PBEsol run on CoCuSi₄ (R3̄m, no. 166), P = 4 GPa finished: V/N = 13.1 A^3/atom
PBEsol+D3(BJ) run on Zn3S2Se (P63mc) finished: V/N = 19.7 A^3/atom
PBEsol run on AsPSnZn (I2₁2₁2₁, no. 24) finished: bulk modulus K = 67 GPa
rev-vdW-DF2 run on Hg2O (Pn-3m) finished: computed band gap E_g = 0.00 eV